Computed values

We ran r2SCAN+SOC on a CaIn₄Ir(0 0 1) slab (Pmma, no. 51) (14.9-Å-thick slab) (remark: doubtful) and found that its density of states N(E) averaged over approximately E_F ± 0.2 eV is 0.480 states/eV per atom.

When the (111) surface of Ba2IrO6 (Fm-3m) (14.0 Å film) is calculated with DFT-LDA (remark: doubtful: it includes the strain energy of another functional's geometry), the surface energy γ is 0.41 J m-2.

When KBa2BiO5 (Immm) is calculated with MACE-MPA-0 (machine-learned potential), the frequency of the lowest Γ-point optical mode (negative values denote imaginary frequencies) is -71.17 cm^-1.

We ran r2SCAN+D3(BJ)-ATM on a neutral N vacancy (site 2 of 6) in Zr2Ti3NbN6 (Pmm2) (48-atom cell, from the pure elements) and found that its ΔE_f is 2.60 eV.